{"compound": "CoNi", "space_group": "R3̄m, No. 166", "method": "RPA@PBEsol", "remark": "doubtful: it includes the strain energy of another functional's geometry", "energy relative to the P4/nmm structure [meV/atom]": 7.01}
{"compound": "CsCl-type TiNi", "method": "PET-OMat-S (machine-learned potential)", "energy relative to the P4/nmm structure [meV/atom]": -29.89}